Calculated properties

Mg₃SbAsP₄ in P-43m, No. 215 by WC (remark: doubtful: the cell and its end members may not have kept one structure) → energy of mixing from Mg3Sb2P4 and Mg3As2P4 in the P-43m structure -36.81 meV/atom